{"formula": "Lu2NbVO8", "sg": "#5", "xc": "HSE06", "calculated band gap Eg [eV]": 4.20}
{"formula": "InAl2Se3", "sg": "#12", "xc": "r2SCAN+D3(BJ)", "formation enthalpy [eV atom⁻¹]": -0.74}
{"formula": "Mg2SSe (1 1 0) surface", "sg": "#122", "case": "6.1 Å thin film", "xc": "r2SCAN", "EA [eV]": 2.80}
{"formula": "γ-trisilicon tetranitride", "sg": "#227", "xc": "PBEsol", "remark": "doubtful", "mh* (harmonic average over directions) [m_0]": 0.764}
{"formula": "CaTlI3", "case": "Tl-site Hg (HgTl) in a sheet, sublattice concentration 1/6", "xc": "r2SCAN", "net spin magnetization integrated over the cell [μ_B]": 1, "largest local magnetic moment (spin contribution) [μ_B]": 0.379}
{"formula": "Y4CS3", "sg": "#139", "xc": "PBEsol", "bulk modulus [GPa]": 106}
{"formula": "lutetium vanadate (LuVO4)", "case": "slab cut parallel to the (001) plane, around 8 Å in thickness, indices relative to the ordered structure's axes, outermost O exchanged for Se", "xc": "r2SCAN", "calculated band gap Eg [eV]": 0.00}
{"formula": "BeZnS2", "case": "(010) film, about 12 Å thick ({10-10} on the underlying hexagonal axes), with Te for the outermost S", "xc": "HSEsol", "ionization energy [eV]": 4.81}
{"formula": "Ag2HgSiSeTe3 (0 1 0) surface", "sg": "#8", "case": "4.4 Å thin film", "xc": "HISS", "calculated band gap Eg [eV]": 2.51}
{"formula": "Y2Pt4GeSi3", "sg": "#115", "case": "neutral Y-on-Pt antisite (YPt) (site 1 of 3), 30-site supercell, all Δμ = 0 relative to the elemental phases", "xc": "r2SCAN", "E_form [eV]": 1.87}
{"formula": "La4PdAg3 (1 1 0) surface", "sg": "#123", "case": "5.3 Å thin film", "xc": "r2SCAN", "average nearest-neighbor distance [Å]": 2.979, "geometric slab thickness excluding atomic radii [Å]": 2.946, "shortest nearest-neighbor distance [Å]": 2.841}
{"formula": "Sc6TeO12", "sg": "R-3", "case": "(10-11) surface, 11.8 Å film", "xc": "TM", "remark": "doubtful: the result may have an error that comes from the set-up or the analysis", "EA [eV]": 3.40}